Computed values

formula; symmetry; system; theory; remark; result
beryllium monoxide; P4₂/mnm; substitutional ruthenium on the beryllium site (Ru_Be), 1 in every 16 substituted; WC; -; "cell spin magnetic moment 2 Bohr magnetons; maximum atom-resolved spin moment 1.405 Bohr magnetons"
Pt3In; P63/mmc; (0001) surface, 9.2 Å film; OFR2; -; workfunction 5.1 eV
Co₆HfSi₆; P6/mmm; -; GGA-PBEsol; -; mean atomic volume 12 A^3/atom
CdCu₂S₄Si; Pmn2₁; substitutional germanium on the copper site (Ge_Cu), 1 in every 8 substituted; r²SCAN; -; "cell spin magnetic moment 1 Bohr magnetons; maximum atom-resolved spin moment 0.295 Bohr magnetons"
B2 CoGa; Pm3̄m; -; GGA-PBEsol; -; density of states N(E) averaged over approximately EF ± 0.4 eV 0.624 states/eV per atom
As₂BaNiZn(100) surface; I4̄m2; 4.1 Å thick; GGA-PBEsol; -; workfunction 4.2 eV
Sn2Si6C2Ge5P; Cm; far pair; PET-OMat-S (machine-learned potential); -; E(pair) − E(isolated defects) 0.287 eV
SrMgAg2In2; P-3m1; (10-10) surface, 12.3 Å film; WC; -; density of states N(E) averaged over approximately EF ± 0.2 eV 0.544 states/eV per atom
CN₂Ti₆; P4₂/mnm; -; PET-MAD-S 1.6 (machine-learned potential); -; mean atomic volume 13 A^3/atom
HLaO(110) surface; F4̄3m; 7.9 Å thick; LDA; -; electron affinity (EA) 1.6 eV
MoTe₈Ti₂Zr; P2/m; two-dimensional crystal, thickness of 2 layers; rVV10; "not the ground state; doubtful"; spin polarisation in the vicinity of the Fermi level 4.02 %
Co₅Ni₆Pt₂Rh₃; C2; -; SevenNet-0 (machine-learned potential); -; enthalpy of formation 0.0 eV per atom
Ca₂InRh₄Sb₃; C222; substitutional bismuth on the antimony site (Bi_Sb) (4-fold site), 1 in every 9 substituted; AM05; doubtful: it includes the strain energy of another functional's geometry; substitution energy E_sub 0.8 eV
YZn₂Zr; Fm3̄m; -; r²SCAN; -; "density of states N(E) averaged over approximately EF ± 0.2 eV 0.937 states/eV per atom; mean Fermi velocity ⟨vF⟩ 2.589 10⁵ m/s"
HHfN(110) surface; F4̄3m; 5.2 Å thick; r²SCAN; -; electron affinity (EA) 3.2 eV
zirconium(IV) oxide; Pca2₁; substitutional rhenium on the zirconium site (Re_Zr), 1 in every 8 substituted; r²SCAN; doubtful: differences from other cells or methods may come from unequal k-meshes, smearings or other settings; maximum atom-resolved spin moment 1.700 Bohr magnetons